reaction ZrCp2Cl2(g) + 9/2 SiH2I2(g) → ZrSi2(s) + 2 CpH(g) + 3/2 SiI4(g) + SiCl2(g) + 2 H2(g) + 3 HI(g) / rev-vdW-DF2 (remark: this method missed its lab check, putting depositions too far uphill) / E_elec(products) − E_elec(reactants): 4.83 eV / ΔrG at 200 °C, pi = 1 bar for every gas: 2.33 eV / ΔrG at 300 °C, pi = 1 bar for every gas: 1.85 eV / ΔrG at 400 °C, pi = 1 bar for every gas: 1.38 eV
the reaction WOCl4(g) + 2 H2O(g) → W(s) + 3/2 O2(g) + 4 HCl(g) / rev-vdW-DF2 (remark: this method missed its lab check, putting depositions too far uphill) / E_elec(products) − E_elec(reactants): 8.61 eV / ΔrG at 200 °C, pi = 1 bar for every gas: 6.65 eV / ΔrG at 300 °C, pi = 1 bar for every gas: 6.32 eV / ΔrG at 400 °C, pi = 1 bar for every gas: 6.00 eV
reaction Ni(tmeda)Cl2(g) + HCHO(g) → Ni(s) + tmeda(g) + CO(g) + 2 HCl(g), tmeda: tetramethylethylenediamine / RPBE//rev-vdW-DF2 (remark: this method missed its lab check, putting depositions too far uphill) / E_elec(products) − E_elec(reactants): 0.67 eV / ΔrG at 200 °C, pi = 1 bar for every gas: -1.09 eV / ΔrG at 300 °C, pi = 1 bar for every gas: -1.40 eV / ΔrG at 400 °C, pi = 1 bar for every gas: -1.71 eV
reaction Pt(CH3)3Cp(g) + 23/2 O2(g) → Pt(s) + 8 CO2(g) + 7 H2O(g) / r²SCAN+rVV10//rev-vdW-DF2 (remark: this method missed its lab check, putting depositions too far uphill) / E_elec(products) − E_elec(reactants): -48.80 eV / ΔrG at 200 °C, pi = 1 bar for every gas: -49.68 eV / ΔrG at 300 °C, pi = 1 bar for every gas: -49.94 eV / ΔrG at 400 °C, pi = 1 bar for every gas: -50.20 eV
reaction 3 Ni(EtCp)2(g) + 11/2 AlCl3(g) → Ni3Al(s) + 9/2 AlCl(g) + 21 C2H2(g) + 12 HCl(g) / optB88-vdW//rev-vdW-DF2 (remark: this method missed its lab check, putting depositions too far uphill) / E_elec(products) − E_elec(reactants): 65.07 eV / ΔrG at 200 °C, pi = 1 bar for every gas: 40.33 eV / ΔrG at 300 °C, pi = 1 bar for every gas: 35.86 eV / ΔrG at 400 °C, pi = 1 bar for every gas: 31.36 eV
reaction 2 MoCl4(g) + 8/3 NH3(g) → Mo2N(s) + 5/6 N2(g) + 8 HCl(g) / optB88-vdW//rev-vdW-DF2 (remark: this method missed its lab check, putting depositions too far uphill) / E_elec(products) − E_elec(reactants): 2.53 eV / ΔrG at 200 °C, pi = 1 bar for every gas: -0.52 eV / ΔrG at 300 °C, pi = 1 bar for every gas: -0.99 eV / ΔrG at 400 °C, pi = 1 bar for every gas: -1.47 eV
the reaction 3 HfN(s) + (CH3)3CNH2(g) → Hf3N4(s) + 5/4 C(s) + 11/4 CH4(g) / RPBE//rev-vdW-DF2 (remark: not checked against measurements) / E_elec(products) − E_elec(reactants): -1.28 eV / ΔrG at 200 °C, pi = 1 bar for every gas: -2.48 eV / ΔrG at 300 °C, pi = 1 bar for every gas: -2.68 eV / ΔrG at 400 °C, pi = 1 bar for every gas: -2.87 eV
reaction 1/2 [CoCl2]2(g) + 3 SiH3CH3(g) → CoSi2(s) + SiCl2(g) + 9/2 H2(g) + 3 CH3(g) / RPBE//rev-vdW-DF2 (remark: this method missed its lab check, putting depositions too far uphill) / E_elec(products) − E_elec(reactants): 4.41 eV / ΔrG at 200 °C, pi = 1 bar for every gas: 1.08 eV / ΔrG at 300 °C, pi = 1 bar for every gas: 0.50 eV / ΔrG at 400 °C, pi = 1 bar for every gas: -0.10 eV
reaction TiCpCl3(g) + 3/2 Si2H6(g) → TiSi2(s) + CpH(g) + SiCl2(g) + 7/2 H2(g) + HCl(g) / rev-vdW-DF2 (remark: this method missed its lab check, putting depositions too far uphill) / E_elec(products) − E_elec(reactants): 2.41 eV / ΔrG at 200 °C, pi = 1 bar for every gas: 0.02 eV / ΔrG at 300 °C, pi = 1 bar for every gas: -0.44 eV / ΔrG at 400 °C, pi = 1 bar for every gas: -0.90 eV
reaction Ir(CH2CHCHCH2)Cp(g) + CH3OH(g) → Ir(s) + 9/2 C2H2(g) + CO(g) + 3 H2(g) / RPBE//rev-vdW-DF2 (remark: this method missed its lab check, putting depositions too far uphill) / E_elec(products) − E_elec(reactants): 9.63 eV / ΔrG at 200 °C, pi = 1 bar for every gas: 3.95 eV / ΔrG at 300 °C, pi = 1 bar for every gas: 2.98 eV / ΔrG at 400 °C, pi = 1 bar for every gas: 1.99 eV
reaction Co(iPr-amd)2(g) + CH3CH2OH(g) → Co(s) + 2 HiPr-amd(g) + CH3CHO(g), HiPr-amd: N,N'-diisopropylacetamidine, iPr-amd: N,N'-diisopropylacetamidinate / RPBE//rev-vdW-DF2 (remark: this method missed its lab check, putting depositions too far uphill) / E_elec(products) − E_elec(reactants): -1.17 eV / ΔrG at 200 °C, pi = 1 bar for every gas: -2.22 eV / ΔrG at 300 °C, pi = 1 bar for every gas: -2.42 eV / ΔrG at 400 °C, pi = 1 bar for every gas: -2.62 eV
the reaction Ru(C6H6)(chd)(g) + 8 H2(g) → Ru(s) + C6H6(g) + 6 CH4(g), chd: 1,3-cyclohexadiene / rev-vdW-DF2 (remark: this method missed its lab check, putting depositions too far uphill) / E_elec(products) − E_elec(reactants): -7.40 eV / ΔrG at 200 °C, pi = 1 bar for every gas: -5.58 eV / ΔrG at 300 °C, pi = 1 bar for every gas: -5.44 eV / ΔrG at 400 °C, pi = 1 bar for every gas: -5.27 eV
reaction 1/3 AlH3(N(CH3)3)(g) + 1/2 [RhCl(CO)2]2(g) → Rh(s) + 1/3 AlCl3(g) + 1/3 N(CH3)3(g) + 2 CO(g) + 1/2 H2(g) / r²SCAN+rVV10//rev-vdW-DF2 (remark: this method missed its lab check, putting depositions too far uphill) / E_elec(products) − E_elec(reactants): 0.78 eV / ΔrG at 200 °C, pi = 1 bar for every gas: -0.88 eV / ΔrG at 300 °C, pi = 1 bar for every gas: -1.19 eV / ΔrG at 400 °C, pi = 1 bar for every gas: -1.50 eV
reaction Ti(N(CH3)2)3Cp(g) + 3/2 (CH3)2NNH2(g) → TiN(s) + CpH(g) + 3/2 HN(CH3)2(g) + 3 CH3NCH2(g) + H2(g) + 1/2 NH3(g) / rev-vdW-DF2 (remark: this method missed its lab check, putting depositions too far uphill) / E_elec(products) − E_elec(reactants): 0.73 eV / ΔrG at 200 °C, pi = 1 bar for every gas: -3.09 eV / ΔrG at 300 °C, pi = 1 bar for every gas: -3.77 eV / ΔrG at 400 °C, pi = 1 bar for every gas: -4.45 eV
reaction 7/4 TiI4(g) + 4 Si2Cl6(g) → TiSi(s) + 3/4 TiCl4(g) + 7 SiCl3I(g) / RPBE//rev-vdW-DF2 (remark: this method missed its lab check, putting depositions too far uphill) / E_elec(products) − E_elec(reactants): 0.42 eV / ΔrG at 200 °C, pi = 1 bar for every gas: -1.01 eV / ΔrG at 300 °C, pi = 1 bar for every gas: -1.27 eV / ΔrG at 400 °C, pi = 1 bar for every gas: -1.53 eV
net deposition reaction MoF5 (g) + 39⁄4 SiH2Cl2 (g) -> MoSi2 (s) + 5⁄4 SiF4 (g) + 13⁄2 SiHCl3 (g) + 13⁄2 H2 (g) / rev-vdW-DF2 (remark: this method missed its lab check, putting depositions too far uphill) / E_elec(products) − E_elec(reactants): -7.85 eV / ΔrG at 200 °C, pi = 1 bar for every gas: -9.01 eV / ΔrG at 300 °C, pi = 1 bar for every gas: -9.21 eV / ΔrG at 400 °C, pi = 1 bar for every gas: -9.42 eV